First-principles data

## [VO(C$_{5}$H$_{7}$O$_{2}$)(H$_{2}$O)$_{3}$]⁺ in aqueous solution, distorted octahedral, doublet, ligand bound by 2 carbonyl O; ligand, in any protonation state: acetylacetonate
ωB97M-V/SMD//B3LYP-D4 with no outer waters results
lowest Wiberg bond order from V to the ligand's carbonyl O: 0.47
highest Wiberg bond order from V to the ligand's carbonyl O: 0.48
WBI for the terminal V–oxo bond: 2.08
smallest V–O(water) Wiberg bond index (WBI): 0.15
greatest V–O$_{w}$ Wiberg index among the water ligands: 0.29